Ta2BeNb3 in R-3m by DFT-r2SCAN -> mean density of states in a window of roughly ±0.2 eV centred on EF 0.854 states/eV per atom
Zr6InGa in Pm-3 by DFT-r2SCAN -> mean density of states in a window of roughly ±0.2 eV centred on EF 1.057 states/eV per atom
Zr3AuZn2 in P4mm by PBEsol+SOC -> mean density of states in a window of roughly ±0.2 eV centred on EF 0.492 states/eV per atom
BaPdP2 in Cmcm by optB88-vdW -> mean density of states in a window of roughly ±0.2 eV centred on EF 0.338 states/eV per atom
Ba2Zn4Bi3P in C222, (001) biaxial strain, ε = -1.5% by DFT-PBEsol (remark: doubtful) -> mean density of states in a window of roughly ±0.2 eV centred on EF 0.247 states/eV per atom, strain energy Es 4.172 meV atom⁻¹
NbRu5Si4 in P4/mmm by DFT-HSE06 -> mean density of states in a window of roughly ±0.2 eV centred on EF 0.288 states/eV per atom, polycrystalline shear modulus in the Voigt-Reuss-Hill approximation 89.13 GPa, Young's modulus (Voigt–Reuss–Hill average) 242.1 GPa, elastic stiffness constant C11 541.7 GPa, elastic stiffness constant C12 152.8 GPa, elastic stiffness constant C13 176.2 GPa
hexagonal Ni3Sn, uniaxial ε_[1-100] = +2.4%, ε⊥ = 0 by r2SCAN+SOC -> mean density of states in a window of roughly ±0.2 eV centred on EF 0.603 states/eV per atom, strain energy Es 6.208 meV atom⁻¹, tension-positive uniaxial stress 6.395 GPa
TaRuAgCu in Pmmm by LDA (VWN) -> mean density of states in a window of roughly ±0.2 eV centred on EF 0.747 states/eV per atom, ⟨vF⟩ 3.374 10⁵ m/s
Zr6Sn2O in P-3m1 by DFT-HSE06 -> mean density of states in a window of roughly ±0.2 eV centred on EF 0.593 states/eV per atom
IrPt in Pm-3m by DFT-HSE06 -> mean density of states in a window of roughly ±0.2 eV centred on EF 1.046 states/eV per atom, ⟨vF⟩ 4.794 10⁵ m/s
Co2GaAl in P4/mmm by DFT-PBEsol -> mean density of states in a window of roughly ±0.2 eV centred on EF 0.591 states/eV per atom, ⟨vF⟩ 2.432 10⁵ m/s, polarization-averaged intraband plasma energy 4.056 eV, ab-plane unscreened plasma frequency 4.237 eV, intraband plasma frequency ωp (E ∥ c) 3.665 eV, ⟨ρλ⟩ (orientational average) 15.40 10⁻¹⁶ Ω m²
Ti2WIn in P4/mmm by DFT-PBEsol -> mean density of states in a window of roughly ±0.2 eV centred on EF 0.660 states/eV per atom, ⟨vF⟩ 3.392 10⁵ m/s
Sc3Pd2Au in P4/mmm, using the Sc3Pd2Ni cell parameters by DFT (LDA) -> mean density of states in a window of roughly ±0.2 eV centred on EF 0.727 states/eV per atom
LaRhGe3 in I4mm, on the lattice of LaCoGe3 by DFT-HSE06 -> mean density of states in a window of roughly ±0.2 eV centred on EF 0.254 states/eV per atom
CaRuZn2 in P4/mmm by DFT-r2SCAN -> mean density of states in a window of roughly ±0.2 eV centred on EF 0.484 states/eV per atom, ⟨vF⟩ 3.001 10⁵ m/s, polarization-averaged intraband plasma energy 2.966 eV, ab-plane unscreened plasma frequency 2.912 eV, intraband plasma frequency ωp (E ∥ c) 3.071 eV, ⟨ρλ⟩ (orientational average) 22.21 10⁻¹⁶ Ω m²
MgZnGa in P63/mmc by DFT-PBEsol -> mean density of states in a window of roughly ±0.2 eV centred on EF 0.306 states/eV per atom, polarization-averaged intraband plasma energy 8.502 eV, ab-plane unscreened plasma frequency 7.647 eV, intraband plasma frequency ωp (E ∥ c) 9.995 eV, ⟨ρλ⟩ (orientational average) 8.477 10⁻¹⁶ Ω m², ρ0λ within the basal plane 9.817 10⁻¹⁶ Ω m²